When MgTaCo2 (Fm-3m, #225) is calculated with r2SCAN, the largest sphere-integrated spin magnetisation is 1.30 Bohr magnetons.
When CsMn(SeO4)2 (C2/m, #12) is calculated with r2SCAN, the largest sphere-integrated spin magnetisation is 3.32 Bohr magnetons.
When Mn6BP (C2, #5) is calculated with r2SCAN, the largest sphere-integrated spin magnetisation is 3.28 Bohr magnetons and the energy of the most stable non-altermagnetic spin configuration with respect to the most stable altermagnetic one is -60 meV per magnetic atom.
When KAgNi2F6 (P4/mmm, #123) is calculated with r2SCAN+U, the largest sphere-integrated spin magnetisation is 1.72 Bohr magnetons.
When La2MgMnC (P4/mmm, #123) is calculated with r2SCAN, the largest sphere-integrated spin magnetisation is 2.92 Bohr magnetons.
When Mn2AuGa (P4/mmm, #123) is calculated with r2SCAN, the largest sphere-integrated spin magnetisation is 3.94 Bohr magnetons and the energy of the most stable non-altermagnetic spin configuration with respect to the most stable altermagnetic one is -187 meV per magnetic atom.
We ran r2SCAN on AgZr(BO3)2 (C2/c) and found that its largest sphere-integrated spin magnetisation is 0.39 Bohr magnetons.
When Ti3Fe2Ag (P4/mmm, #123) is calculated with r2SCAN, the largest sphere-integrated spin magnetisation is 1.70 Bohr magnetons.
We ran r2SCAN on V2AuN (R-3m) and found that its largest sphere-integrated spin magnetisation is 0.76 Bohr magnetons.
We ran r2SCAN+U on Ba2YCu2CoO7 (Pmmm, #47) and found that its largest sphere-integrated spin magnetisation is 1.71 Bohr magnetons.
When CoNiSb (P4/nmm, #129) is calculated with r2SCAN, the largest sphere-integrated spin magnetisation is 1.82 Bohr magnetons.
When VPd8In2 (C2/m, #12) is calculated with r2SCAN, the largest sphere-integrated spin magnetisation is 1.86 Bohr magnetons.